Computed values

orthorhombic W2Mo (Cmcm), (010) face, d_slab = 13.3 Å by r2SCAN+rVV10 → density of electronic states g(E) within roughly 0.2 eV on either side of the Fermi level 0.613 states/eV per atom
tetragonal V14MoIr (P4/mmm), Va(V)^{0} center (site 2 of 5), vs. pure elements, 32 atoms/cell by r2SCAN+SOC (remark: doubtful: it includes the strain energy of another functional's geometry) → E_f 2.46 eV
hexagonal GaTe (P63/mmc), P substituting for Ga, 25% P by rVV10 → density of electronic states g(E) within roughly 0.4 eV on either side of the Fermi level 0.253 states/eV per atom
tetragonal TiRhPdGa (I-4m2), Pb(Ga) center, on 1 of 8 sublattice sites by rev-vdW-DF2 (remark: doubtful: it includes the strain energy of another functional's geometry) → substitution energy 2.44 eV
tetragonal Ti3Ir2Pt (P4/mmm), (101) face, d_slab = 11.1 Å by SOGGA (remark: doubtful: it includes the strain energy of another functional's geometry) → surface energy per unit area 2.76 J/m2
tetragonal AgCu2Al2 (P4/mbm), (100) face, d_slab = 10.7 Å by DFT (r2SCAN) → calculated VBM–CBM gap 0.00 eV
Ga3AlBAs5 (Imm2) by DFT (PBEsol) → lowest zone-center optical phonon frequency (negative if imaginary) 58.82 1/cm
cubic VIrCoGa (F-43m), Pt(Co) center, on 1 of 8 sublattice sites by DFT (r2SCAN) → substitution energy 0.27 eV
Sn3GeS4Se4 (Pm) by HSE06+D3 → unit-cell edge length a 6.231 Å, b-axis length 3.675 Å, c-axis lattice parameter 12.69 Å, D_calc 4.988 g/cm³, average nearest-neighbor distance ⟨d_NN⟩ 2.541 Å, lattice angle β of the conventional cell 90.52 degrees
tetragonal RhNi4Al5 (P4/mmm) by MACE-MPA-0 (machine-learned potential) → average volume per atom 12.3 A^3/atom
rhombohedral Sc4Co2Au (R-3m), (0001) face, d_slab = 14.2 Å by DFT-LDA → density of electronic states g(E) within roughly 0.2 eV on either side of the Fermi level 0.694 states/eV per atom
tetragonal NiCu8 (I4/mmm) by hybrid DFT (HSE06) → density of electronic states g(E) within roughly 0.2 eV on either side of the Fermi level 0.217 states/eV per atom
trigonal MgY2Rh3 (P-3m1), (10-10) face, d_slab = 8.1 Å by DFT (r2SCAN) → average nearest-neighbor distance ⟨d_NN⟩ 2.718 Å, film thickness measured between the outermost atomic centers 6.804 Å, minimum atomic pair distance r_min 2.644 Å
monoclinic Hg2Zn6S6TeSe (Pm) by hybrid DFT (HSE06) → calculated VBM–CBM gap 0.38 eV
rhombohedral MgNiO3 (R-3), H(i)^{0} center, calculated in a cell of 40 atoms by PBEsol+U → calculated maximum bandgap in the neighbourhood of the Fermi energy 1.212 eV, calculated HOMO-LUMO gap 1.212 eV
tetragonal Cu2SiSe4 (I-42m) by PET-OMat-S (machine-learned potential) (remark: without LO-TO splitting) → highest Γ-point phonon frequency 381 1/cm
monoclinic CdS (Cm) by DFT (PBEsol) → calculated VBM–CBM gap 1.04 eV [experiment: CdS (greenockite, P63mc): band gap 2.4 eV]
triclinic Re2SSe2Te (P-1), Cr(Re) center (next to 3 Re, 1 S, 3 Se and 2 Te), on 1 of 12 sublattice sites by rVV10 → substitution energy -0.12 eV
orthorhombic HfTaW2Si2 (Fmm2), (110) face, d_slab = 4.4 Å by DFT (r2SCAN) → average nearest-neighbor distance ⟨d_NN⟩ 2.538 Å, film thickness measured between the outermost atomic centers 2.600 Å, minimum atomic pair distance r_min 2.511 Å
rhombohedral MgHg3ZnTe5 (R3m), (11-20) face, d_slab = 9.1 Å by hybrid DFT (HSE06) → calculated VBM–CBM gap 1.72 eV
monoclinic BeCdHgTe3 (Cm), (010) face, d_slab = 4.3 Å by HISS+SOC → calculated VBM–CBM gap 2.89 eV
CaC6 (R-3m) by PET-MAD-S 1.6 (machine-learned potential) → formation enthalpy -0.15 eV atom⁻¹
monoclinic Hf8C3N2 (C2/m) by hybrid DFT (HSE06) → density of electronic states g(E) within roughly 0.4 eV on either side of the Fermi level 0.319 states/eV per atom
orthorhombic TaNbPt2Si2 (Pmn21) by DFT (r2SCAN) → density of electronic states g(E) within roughly 0.4 eV on either side of the Fermi level 0.502 states/eV per atom, ΔE_mix vs. Pnma NbPtSi and Pnma TaPtSi -1.961 meV/atom